DFT results

* L12 CrPt3 [Pm-3m]: HSE06 (remark: without LO-TO splitting) highest Γ-point phonon frequency 215 cm⁻¹
* trigonal Zn$_3$Se$_2$Te [P3m1, No. 156]: PBEsol+U+D4 (remark: without LO-TO splitting) highest Γ-point phonon frequency 235 cm⁻¹
* tetragonal Ba$_2$HFCl$_2$ [P$\bar{4}$m2, No. 115]: HSE06 (remark: doubtful: it includes the strain energy of another functional's geometry) heat of formation -2.59 eV per atom
* rhombohedral SrSc$_2$HfO$_6$ [R$\bar{3}$, No. 148]: TM (remark: doubtful) harmonic mean of the directional hole effective masses 1.113 m₀